First-principles data

| Crystal | Space group | System | Method | Result | observed |
|---|---|---|---|---|---|
| β-tungsten silicide | - | (0001) in-plane biaxial strain of +2.4% | PBE | lowest optical phonon at the zone centre (negative if imaginary) 136.2 cm⁻¹ | - |
| SrTiO3 | Amm2 | +2% biaxial strain in the (010) plane | PBE | lowest optical phonon at the zone centre (negative if imaginary) -151.6 cm⁻¹; mean electronic relative permittivity 5.717; long-wavelength refractive index (mean over directions) 2.391 | unstrained SrTiO3 (cubic, Pm-3m): refractive index 2.38 (at 656.3 nm); unstrained SrTiO3 (perovskite, Pm-3m): electronic permittivity 5.2 |
| NaZn2Al2 | I4/mmm | - | PET-OMat-S (machine-learned potential) | lowest optical phonon at the zone centre (negative if imaginary) 94.72 cm⁻¹ | - |
| RbInTe2 | I4/mcm | - | PBEsol | lowest optical phonon at the zone centre (negative if imaginary) 42.82 cm⁻¹; mean electronic relative permittivity 7.518; long-wavelength refractive index (mean over directions) 2.742 | - |
| hexagonal-diamond Ge | P63/mmc | +0.75% biaxial strain in the (0001) plane | SevenNet-l3i5 (machine-learned potential) | lowest optical phonon at the zone centre (negative if imaginary) 66.23 cm⁻¹ | - |
| YSc2Al3N6 | Cm | - | PET-OMat-S (machine-learned potential) | lowest optical phonon at the zone centre (negative if imaginary) 108.2 cm⁻¹ | - |
| RuFeTe2Se2 | P2/m | +1.5% (100) biaxial strain, out-of-plane dimension fixed | PET-OMat-S (machine-learned potential) | lowest optical phonon at the zone centre (negative if imaginary) 111.6 cm⁻¹ | - |
| In3GaAs2Bi2 | R3m | - | PET-OMAD-S (machine-learned potential) | lowest optical phonon at the zone centre (negative if imaginary) 22.50 cm⁻¹ | - |
| WMoO6 | Cmm2 | - | PET-OMAD-S (machine-learned potential) | lowest optical phonon at the zone centre (negative if imaginary) -55.61 cm⁻¹ | - |
| TiPtS4 | P2/m | - | PBE+D3(BJ) | lowest optical phonon at the zone centre (negative if imaginary) -202.8 cm⁻¹ | - |
| Sr2ZrTiO6 | P4/mmm | at a pressure of 5 GPa | rigid-ion Morse (force field) | lowest optical phonon at the zone centre (negative if imaginary) -101.5 cm⁻¹ | - |
| Cu2BiGaO4 | P-3m1 | - | MACE-MPA-0 (machine-learned potential) | lowest optical phonon at the zone centre (negative if imaginary) 31.56 cm⁻¹ | - |
| Mg2GeO4 (magnesium orthogermanate) | P-3m1 | - | MACE-MPA-0 (machine-learned potential) | lowest optical phonon at the zone centre (negative if imaginary) 122.0 cm⁻¹ | - |
| Sn2SrCaTi4O12 | I4/mmm | - | LDA | lowest optical phonon at the zone centre (negative if imaginary) -159.9 cm⁻¹ | - |
| ordered Ge0.75Si0.25 | P-6m2 | ε_[0001] = -3%, uniaxial | GFN1-xTB (tight binding) | lowest optical phonon at the zone centre (negative if imaginary) 42.14 cm⁻¹ | - |
| KAgBr2 | P-3m1 | - | LDA | lowest optical phonon at the zone centre (negative if imaginary) 78.14 cm⁻¹ | - |
| cubic rubidium trifluorocadmate | - | - | PBEsol | lowest optical phonon at the zone centre (negative if imaginary) 54.97 cm⁻¹; mean electronic relative permittivity 2.455; long-wavelength refractive index (mean over directions) 1.567; birefringence (extraordinary less ordinary index) 0.000 | - |
| Hf2CuAl | P3m1 | - | SevenNet-0 (machine-learned potential) | lowest optical phonon at the zone centre (negative if imaginary) 52.19 cm⁻¹ | - |
| rock-salt silver monobromide | - | (111) in-plane biaxial strain of -0.5% | PET-MAD-S 1.6+D3(BJ) (machine-learned potential) | lowest optical phonon at the zone centre (negative if imaginary) 84.69 cm⁻¹ | - |
| GeSi3 | R3m | +0.75% biaxial strain in the (0001) plane | LDA | lowest optical phonon at the zone centre (negative if imaginary) 95.12 cm⁻¹ | - |
| cubic PbTiO3 | Pm-3m | - | PBEsol | lowest optical phonon at the zone centre (negative if imaginary) -153.3 cm⁻¹; mean electronic relative permittivity 8.598; long-wavelength refractive index (mean over directions) 2.932; birefringence (extraordinary less ordinary index) 0.000 | PbTiO3 (P4mm): electronic permittivity 7 (300 K); PbTiO3 (tetragonal, P4mm): refractive index 2.75 (at 589 nm) |
| AlPO4 (aluminum orthophosphate) | I-4 | - | PBEsol | lowest optical phonon at the zone centre (negative if imaginary) 112.8 cm⁻¹ | - |
| TiMoRu2 | P4/mmm | - | PET-OMat-S (machine-learned potential) | lowest optical phonon at the zone centre (negative if imaginary) 133.1 cm⁻¹ | - |
| gamma titanium monoaluminide | - | - | SCAN | lowest optical phonon at the zone centre (negative if imaginary) 241.9 cm⁻¹ | - |
| KNaBi2O6 | R3 | - | SevenNet-0 (machine-learned potential) | lowest optical phonon at the zone centre (negative if imaginary) 90.55 cm⁻¹ | - |
| NiPd | P-6m2 | - | EAM (force field) | lowest optical phonon at the zone centre (negative if imaginary) 98.70 cm⁻¹ | - |
| Mg2Pb (dimagnesium plumbide) | Fm-3m | (001) in-plane biaxial strain of +1.5% | r2SCAN | lowest optical phonon at the zone centre (negative if imaginary) 169.1 cm⁻¹ | - |
| ordered AlP0.375As0.625 | Pm | ε_[001] = -2.4%, uniaxial | PBEsol | lowest optical phonon at the zone centre (negative if imaginary) 59.18 cm⁻¹ | - |
| CdTiPAs | R3m | - | PBEsol | lowest optical phonon at the zone centre (negative if imaginary) 48.80 cm⁻¹ | - |
| Cs2SrSiO4 | P-3m1 | - | MACE-MPA-0 (machine-learned potential) | lowest optical phonon at the zone centre (negative if imaginary) -336.9 cm⁻¹ | - |
| WSTe | P-3m1 | (0001) in-plane biaxial strain of -2.25% | LDA | lowest optical phonon at the zone centre (negative if imaginary) 29.39 cm⁻¹ | - |
| SnPtS4 | P-3m1 | - | MACE-MPA-0+D3(BJ) (machine-learned potential) | lowest optical phonon at the zone centre (negative if imaginary) 25.44 cm⁻¹ | - |